Computed values

Compound & Symmetry & Case & Functional & Remark & Result \\
\hline
F–Si(100)(2×1) with one Si–F bond per dimer atom & - & C atom (bonded to H and 2 C; one of 3 alike) of intact adsorbed pyridine, adsorbate coverage of 0.85 per nm² & PBEsol ΔSCF on r2SCAN+rVV10 geometries & not checked against measurements; at best metastable, as a reacted form is lower; less sure, as electrons probably drifted into a level that the hole pulls down & core-level C 1s binding-energy shift (relative to C bonded to H and 2 C in gaseous pyridine, a mean over 3 such atoms) 0.77 eV \\
CoSi2(111) without adsorbates, its outer trilayer consisting of one Co plane between two Si planes & - & C atom (bonded to O and Co; one of 7 alike) of intact adsorbed Co2(CO)8, adsorbate coverage of 0.91 per nm² & r2SCAN ΔSCF on r2SCAN+rVV10 geometries & not checked against measurements; at best metastable, as a reacted form is lower & core-level C 1s binding-energy shift (relative to C bonded to O and Co in gaseous Co2(CO)8, a mean over 6 such atoms, after adding the adsorbate-free surface's work function) -1.79 eV; initial-state part of the C 1s shift (relative to C bonded to O and Co in gaseous Co2(CO)8, a mean over 6 such atoms, after adding the adsorbate-free surface's work function) 0.49 eV; final-state (screening) part of the C 1s shift (relative to C bonded to O and Co in gaseous Co2(CO)8, a mean over 6 such atoms, after adding the adsorbate-free surface's work function) -2.28 eV \\
hydroxylated monoclinic HfO2(-111) surface (2.3 terminal OH/nm², 2.3 bridging OH/nm²) & - & C atom (in C6H18N3Sn; bonded to 3 H and N; one of 6 alike) of the adsorbed product of the step O-H* + Sn(NMe2)4 → O-Sn(NMe2)3* + HNMe2, adsorbate coverage of 0.76 per nm² & r2SCAN ΔSCF on r2SCAN+rVV10 geometries & not checked against measurements; the product may have lower forms & core-level C 1s binding-energy shift (relative to C bonded to 3 H and N in gaseous Sn(NMe2)4) -0.58 eV; initial-state part of the C 1s shift (relative to C bonded to 3 H and N in gaseous Sn(NMe2)4) 0.62 eV; final-state (screening) part of the C 1s shift (relative to C bonded to 3 H and N in gaseous Sn(NMe2)4) -1.20 eV \\
hydroxylated (0001) surface of α-Al2O3 with a bridging OH density of 15.3 nm⁻² & - & C atom (in a molecule with no bond to the surface; bonded to 3 H and O) of intact adsorbed SiMe3(OMe), adsorbate coverage of 0.73 per nm² & PBEsol ΔSCF on r2SCAN+rVV10 geometries & not checked against measurements & core-level C 1s binding-energy shift (relative to C bonded to 3 H and O in gaseous SiMe3(OMe)) -1.00 eV \\
trimethylsilylated α-cristobalite SiO2(101) (2.4 OSiMe3/nm², 2.4 OH/nm²) & - & C atom (in a molecule with no bond to the surface; bonded to 3 H and S) of intact adsorbed MeSO3H, adsorbate coverage of 0.61 per nm² & r2SCAN ΔSCF on r2SCAN+rVV10 geometries & not checked against measurements; one of several forms of this termination & core-level C 1s binding-energy shift (relative to C bonded to 3 H and S in gaseous MeSO3H) -1.23 eV; initial-state part of the C 1s shift (relative to C bonded to 3 H and S in gaseous MeSO3H) -0.32 eV; final-state (screening) part of the C 1s shift (relative to C bonded to 3 H and S in gaseous MeSO3H) -0.91 eV \\
fluorinated wurtzite ZnO(10-10) with 11.9 F per nm² & - & C atom (in C2H6In; bonded to 3 H and In; C-In 2.13 Å) of reacted InMe3 (split into C2H6In (on F and O) and CH3 (on Zn)), adsorbate coverage of 0.75 per nm² & PBEsol ΔSCF on r2SCAN+rVV10 geometries & not checked against measurements; the surface is metastable, as it has a lower form; other products may be lower & core-level C 1s binding-energy shift (relative to C bonded to 3 H and In in gaseous InMe3) 0.45 eV \\
ZrHfO4 & Pc, No. 7 & C incorporated on the O sublattice neighboring W incorporated on the Hf sublattice, polar orthorhombic phase, Hf and Zr in alternate (001) planes, charge 0, on the O site with 2 Hf at 2.04 to 2.13 Å and 1 Zr at 2.17 Å, atom: C with 1 W at 1.78 Å, 1 Hf at 2.28 Å and 1 Zr at 2.31 Å, part of the defect & HSE06 ΔSCF on r2SCAN geometries & such values missed their lab check & core-level C 1s binding-energy shift (relative to C on O's site at charge -2) 2.02 eV \\
clean Al(111) & - & C atom (bonded to 2 H, N and C; one of 4 alike) of intact adsorbed Hf(NEtMe)4, adsorbate coverage of 0.69 per nm² & RPBE ΔSCF on r2SCAN+rVV10 geometries & not checked against measurements & core-level C 1s binding-energy shift (relative to C bonded to 2 H, N and C in gaseous Hf(NEtMe)4, after adding the adsorbate-free surface's work function) -0.76 eV \\
bare Ta(110) & - & C atom (bonded to H, N and C, and to Ta of the surface; C-N 1.40 Å, C-C 1.43 Å, C-surface Ta 2.27 Å) of intact adsorbed pyridine, coverage 0.81 per nm² & r2SCAN ΔSCF on r2SCAN+rVV10 geometries & not checked against measurements & core-level C 1s binding-energy shift (relative to C bonded to H, N and C in gaseous pyridine, after adding the adsorbate-free surface's work function) -1.27 eV; initial-state part of the C 1s shift (relative to C bonded to H, N and C in gaseous pyridine, after adding the adsorbate-free surface's work function) 1.82 eV; final-state (screening) part of the C 1s shift (relative to C bonded to H, N and C in gaseous pyridine, after adding the adsorbate-free surface's work function) -3.09 eV \\
Ru(0001), with a full layer of H in fcc hollows & - & C atom (in CH4, which has no bond to the surface; bonded to 4 H) of reacted AlMe2(OiPr) (split into C4H10AlO (on Ru) and CH4 (with H from the slab, with no bond to the surface)), coverage 0.99 per nm² & PBEsol ΔSCF on r2SCAN+rVV10 geometries & not checked against measurements; other products may be lower; the hole is probably overscreened in this small cell & core-level C 1s binding-energy shift (relative to C bonded to 3 H and Al in gaseous AlMe2(OiPr), after adding the adsorbate-free surface's work function) -0.15 eV \\
clean AlN(10-10) & - & C atom (bonded to H and 2 C, and to Al of the surface; C-C 1.41 to 1.48 Å, C-surface Al 2.14 Å) of adsorbed Pt(MeCp)Me3 (with a ligand detached from its metal), adsorbate coverage of 1.08 per nm² & PBEsol ΔSCF on r2SCAN+rVV10 geometries & not checked against measurements; partly dissociated, with a bond stretched by over 18% & core-level C 1s binding-energy shift (relative to C bonded to H, 2 C and Pt in gaseous Pt(MeCp)Me3, 1.41, 1.43 and 2.33 Å from its heavy neighbours) -1.15 eV \\
hydroxylated monoclinic ZrO2 (-111) facet with 4.5 μ-OH groups per nm² & - & C atom (in C10H31N5Ta; bonded to 3 H and N; one of 10 alike) of reacted Ta(NMe2)5 (turned into C10H31N5Ta (with H from the slab, on O)), adsorbate coverage of 0.75 per nm² & r2SCAN ΔSCF on r2SCAN+rVV10 geometries & not checked against measurements; other products may be lower & core-level C 1s binding-energy shift (relative to C bonded to 3 H and N in gaseous Ta(NMe2)5) -0.24 eV; initial-state part of the C 1s shift (relative to C bonded to 3 H and N in gaseous Ta(NMe2)5) 0.54 eV; final-state (screening) part of the C 1s shift (relative to C bonded to 3 H and N in gaseous Ta(NMe2)5) -0.78 eV \\
gaseous propene & - & C atom (bonded to H and 2 C), single molecule in vacuum & CCSD(T) with a fixed core hole on r2SCAN+rVV10 geometries & - & core-level C 1s binding-energy shift (relative to C bonded to 4 H in gaseous CH4) -0.11 eV \\
bare Mo(110) & - & C atom (bonded to 2 H, N and C) of intact adsorbed HNEtMe, coverage 0.89 per nm² & RPBE ΔSCF on r2SCAN+rVV10 geometries & not checked against measurements & core-level C 1s binding-energy shift (relative to C bonded to 2 H, N and C in gaseous HNEtMe, after adding the adsorbate-free surface's work function) -0.81 eV \\
clean W(110) & - & C atom (bonded to H and 2 C, and to W of the surface; one of 4 alike) of intact adsorbed MgCp2, adsorbate coverage of 0.88 per nm² & PBEsol ΔSCF on r2SCAN+rVV10 geometries & not checked against measurements; partly dissociated, with a bond stretched by over 18% & core-level C 1s binding-energy shift (relative to C bonded to H, 2 C and Mg in gaseous MgCp2, after adding the adsorbate-free surface's work function) -1.23 eV \\
β-phase Si3N4(0001) with F and NH densities of 6.0 and 6.0 per nm² & - & C atom (in C11H13Hf; bonded to H, 2 C and Hf; one of 10 alike) of reacted HfCp2Me2 (split into C11H13FHf (with F from the slab, with no bond to the surface) and CH3 (on Si)), adsorbate coverage of 0.67 per nm² & PBEsol ΔSCF on r2SCAN+rVV10 geometries & not checked against measurements; other products may be lower & core-level C 1s binding-energy shift (relative to C bonded to H, 2 C and Hf in gaseous HfCp2Me2) -0.18 eV \\
clean rutile SnO2(110) surface & - & C atom (in CHO2; bonded to H and 2 O) of reacted HCOOH (split into CHO2 (on Sn) and H (on O)), adsorbate coverage of 0.78 per nm² & r2SCAN ΔSCF on r2SCAN+rVV10 geometries & not checked against measurements; other products may be lower; less sure, as electrons probably drifted into a level that the hole pulls down & core-level C 1s binding-energy shift (relative to C bonded to H and 2 O in gaseous HCOOH) -0.43 eV; final-state (screening) part of the C 1s shift (relative to C bonded to H and 2 O in gaseous HCOOH) -2.19 eV \\
bare Ge(100) slab with p(2×2) dimer buckling & - & C atom (in C4H12NSi; bonded to 3 H and C; one of 2 alike) of the adsorbed product of the step SiH2(NEt2)2 → SiH2(NEt2)* + NEt2*, adsorbate coverage of 0.78 per nm² & HSE06 ΔSCF on r2SCAN+rVV10 geometries & not checked against measurements; the product may have lower forms & core-level C 1s binding-energy shift (relative to C bonded to 3 H and C in gaseous SiH2(NEt2)2) -1.09 eV \\
amorphous InGaZnO4 with a surface OH density of 6.9 nm⁻² & - & C atom (bonded to 2 H, C and In) of intact adsorbed (3-dimethylaminopropyl)dimethylindium, adsorbate coverage of 0.86 per nm² & r2SCAN ΔSCF on r2SCAN+rVV10 geometries & not checked against measurements; one small patch, and a learned potential made the glass; the surface is metastable, as it has a lower form; partly dissociated, with a bond stretched by over 18%; a bond of the surface opens & core-level C 1s binding-energy shift (relative to C bonded to 2 H, C and In in gaseous InMe2(dmp)) -0.52 eV; initial-state part of the C 1s shift (relative to C bonded to 2 H, C and In in gaseous InMe2(dmp)) 0.35 eV; final-state (screening) part of the C 1s shift (relative to C bonded to 2 H, C and In in gaseous InMe2(dmp)) -0.87 eV \\
4H-SiC & P63mc & F on C's site next to Ti on Si's site, 4H polytype, charge +3, on the C site with 4 Si at 1.88 to 1.90 Å and the Si site with 4 C at 1.88 to 1.89 Å, atom: C with 3 Si at 1.88 to 1.89 Å and 1 Ti at 1.96 Å, 2.0 Å from the defect & PBEsol ΔSCF on r2SCAN geometries & such values missed their lab check & core-level C 1s binding-energy shift (relative to the same site in the perfect crystal) 0.82 eV; core-level C 1s binding-energy shift (relative to the mean over C's sites in the perfect crystal) 0.80 eV \\
bare Cu(110) & - & C atom (in CO; bonded to O, and to Cu of the surface) of the adsorbed product of the step CoCp(CO)2 → Co(C5H5)(CO)* + CO*, coverage 0.93 per nm² & r2SCAN ΔSCF on r2SCAN+rVV10 geometries & not checked against measurements; the product may have lower forms & core-level C 1s binding-energy shift (relative to C bonded to O and Co in gaseous CoCp(CO)2, after adding the adsorbate-free surface's work function) -2.21 eV; initial-state part of the C 1s shift (relative to C bonded to O and Co in gaseous CoCp(CO)2, after adding the adsorbate-free surface's work function) 1.04 eV; final-state (screening) part of the C 1s shift (relative to C bonded to O and Co in gaseous CoCp(CO)2, after adding the adsorbate-free surface's work function) -3.25 eV \\
bare TiN(100) & - & C atom (bonded to H and 2 C; one of 3 alike) of intact adsorbed (benzene)(1,3-cyclohexadiene)ruthenium, coverage 0.86 per nm² & PBEsol ΔSCF on r2SCAN+rVV10 geometries & not checked against measurements; partly dissociated, with a bond stretched by over 18% & core-level C 1s binding-energy shift (relative to C bonded to H, 2 C and Ru in gaseous Ru(C6H6)(chd), a mean over 6 such atoms, after adding the adsorbate-free surface's work function) -3.17 eV \\
zinc-blende BN & - & C incorporated on the B sublattice neighboring Mg incorporated on the B sublattice, charge 0, atom: C with 4 N at 1.43 to 1.53 Å, part of the defect & PBEsol ΔSCF on r2SCAN geometries & such values missed their lab check & core-level C 1s binding-energy shift (relative to C on N's site at charge -1) 8.66 eV \\
bare, unpassivated (101) surface of the anatase polymorph of TiO2 & - & C atom (bonded to O, and to Ti of the surface) of intact adsorbed CO, adsorbate coverage of 0.86 per nm² & PBEsol ΔSCF on r2SCAN+rVV10 geometries & not checked against measurements; less sure, as electrons probably drifted into a level that the hole pulls down & core-level C 1s binding-energy shift (relative to C bonded to O in gaseous CO) -2.30 eV \\